Calculations on TiMnNiAl in F$\bar{4}$3m with r²SCAN yield a σ$_{abs}$/V for a small spherical nanoparticle in water at λ = 400–700 nm of 9.3 μm²/μm³ and a σ$_{abs}$/V for a small spherical nanoparticle in water at λ = 700–1350 nm of 2.6 μm²/μm³.
With r²SCAN, we obtain for BaCaZn$_{17}$ in R3m a σ$_{abs}$/V for a small spherical nanoparticle in water at λ = 400–700 nm of 9.2 μm²/μm³ and a σ$_{abs}$/V for a small spherical nanoparticle in water at λ = 700–1350 nm of 3.4 μm²/μm³.
With r²SCAN, we obtain for ZrRh$_3$B in Pm$\bar{3}$m a σ$_{abs}$/V for a small spherical nanoparticle in water at λ = 400–700 nm of 6.1 μm²/μm³ and a σ$_{abs}$/V for a small spherical nanoparticle in water at λ = 700–1350 nm of 3.2 μm²/μm³.
Calculations on Ta4Nb5Pd in P4/mmm with r²SCAN yield a σ$_{abs}$/V for a small spherical nanoparticle in water at λ = 400–700 nm of 15 μm²/μm³ and a σ$_{abs}$/V for a small spherical nanoparticle in water at λ = 700–1350 nm of 3.7 μm²/μm³.
Calculations on Ca5Au2Sb5 in C2/m with r2SCAN+rVV10 yield a σ$_{abs}$/V for a small spherical nanoparticle in water at λ = 400–700 nm of 14 μm²/μm³ and a σ$_{abs}$/V for a small spherical nanoparticle in water at λ = 700–1350 nm of 4.5 μm²/μm³.
Calculations on MgAu3 in I4/mmm with r²SCAN yield a σ$_{abs}$/V for a small spherical nanoparticle in water at λ = 400–700 nm of 24 μm²/μm³ and a σ$_{abs}$/V for a small spherical nanoparticle in water at λ = 700–1350 nm of 1.9 μm²/μm³.
Calculations on ScMn$_2$Al in P4mm with r²SCAN yield a σ$_{abs}$/V for a small spherical nanoparticle in water at λ = 400–700 nm of 18 μm²/μm³ and a σ$_{abs}$/V for a small spherical nanoparticle in water at λ = 700–1350 nm of 4.5 μm²/μm³.
Calculations on Pd$_6$AlSb$_2$ in P$\bar{6}$2m with r²SCAN yield a σ$_{abs}$/V for a small spherical nanoparticle in water at λ = 400–700 nm of 17 μm²/μm³ and a σ$_{abs}$/V for a small spherical nanoparticle in water at λ = 700–1350 nm of 4.9 μm²/μm³.
Calculations on Y3TiGa12 in P4/mmm with r²SCAN yield a σ$_{abs}$/V for a small spherical nanoparticle in water at λ = 400–700 nm of 11 μm²/μm³ and a σ$_{abs}$/V for a small spherical nanoparticle in water at λ = 700–1350 nm of 3.9 μm²/μm³.
With r²SCAN, we obtain for Ca2LaMg in P4mm a σ$_{abs}$/V for a small spherical nanoparticle in water at λ = 400–700 nm of 35 μm²/μm³ and a σ$_{abs}$/V for a small spherical nanoparticle in water at λ = 700–1350 nm of 5.4 μm²/μm³.
With r²SCAN, we obtain for Y11Zn4Al9 in Cmmm a σ$_{abs}$/V for a small spherical nanoparticle in water at λ = 400–700 nm of 14 μm²/μm³ and a σ$_{abs}$/V for a small spherical nanoparticle in water at λ = 700–1350 nm of 4.7 μm²/μm³.
Calculations on LaSc$_2$Pd$_9$ in P4/mmm with r²SCAN yield a σ$_{abs}$/V for a small spherical nanoparticle in water at λ = 400–700 nm of 9.1 μm²/μm³ and a σ$_{abs}$/V for a small spherical nanoparticle in water at λ = 700–1350 nm of 4.3 μm²/μm³.